DFT results

Mg2Zn2S3Se (Cm, No. 8) (2:2 superlattice) was studied in GLLB-SC, where its hole conductivity effective mass (directional harmonic mean) equals 0.567 m0.
NaLiZn3Te4 (P-43m, No. 215) (1:1 superlattice) was studied in DFT (PBE), where its hole conductivity effective mass (directional harmonic mean) equals 0.240 m0.
Within DFT-LDA, CuAgAl2Se4 (I-4, No. 82) (1:1 superlattice) is found to have a hole conductivity effective mass (directional harmonic mean) of 0.331 m0.
Within DFT (PBE), hexagonal GaP is found to have a hole conductivity effective mass (directional harmonic mean) of 0.241 m0. When GaP (F-43m) is measured, the hole mass is 0.67 m_e (300 K).
Sn2Ge2Se2TeS (Pm) (2 + 2 superlattice) was studied in DFT-LDA, where its hole conductivity effective mass (directional harmonic mean) equals 0.503 m0.
CaPbCl4 (R-3m) (1 + 1 superlattice) was studied in DFT (PBE) (remark: doubtful), where its hole conductivity effective mass (directional harmonic mean) equals 0.972 m0.
Within DFT-LDA, GaAlP2 (Pmc21, No. 26) is found to have a hole conductivity effective mass (directional harmonic mean) of 0.345 m0.
Mo2W2S4Se3Te (Pm) (2 + 2 superlattice) was studied in DFT-LDA, where its hole conductivity effective mass (directional harmonic mean) equals 0.930 m0.
Within PBE+D3(BJ), Cd4Zn2Se3S3 (Pc, No. 7) (2:2 superlattice) is found to have a hole conductivity effective mass (directional harmonic mean) of 0.258 m0.
WMoS2Te2 (P3m1, No. 156) was studied in DFT-LDA, where its hole conductivity effective mass (directional harmonic mean) equals 0.812 m0.
PbZrO3 (P4mm) was studied in DFT (PBE), where its hole conductivity effective mass (directional harmonic mean) equals 0.572 m0.
Within DFT-LDA, KSnP (P63mc, No. 186) is found to have a hole conductivity effective mass (directional harmonic mean) of 0.359 m0.
Within r2SCAN meta-GGA, Al2SbAs (P-4m2) (1 + 1 superlattice) is found to have a hole conductivity effective mass (directional harmonic mean) of 0.223 m0, an isotropic shear modulus μ (Hill approximation) of 37.82 GPa and an E_Hill of 94.91 GPa.
Within PBE+D3(BJ)+U, HgZnSiSe2S2 (P-4, No. 81) (2:2 superlattice) is found to have a hole conductivity effective mass (directional harmonic mean) of 0.581 m0.
Al2Ga2SbAs3 (P3m1, No. 156) (2:2 superlattice) was studied in r2SCAN meta-GGA (remark: doubtful: the gap is so narrow that the bands may be inverted), where its hole conductivity effective mass (directional harmonic mean) equals 0.169 m0.
Within DFT (PBE), CsRbSn2Br6 (P4/mmm, No. 123) (1:1 superlattice) is found to have a hole conductivity effective mass (directional harmonic mean) of 0.062 m0, an isotropic shear modulus μ (Hill approximation) of 8.38 GPa, an E_Hill of 21.97 GPa, a VRH Poisson's ratio of 0.311, a longitudinal wave velocity of the polycrystalline aggregate of 2.821 km s⁻¹ and a polycrystalline transverse sound velocity of 1.478 km s⁻¹.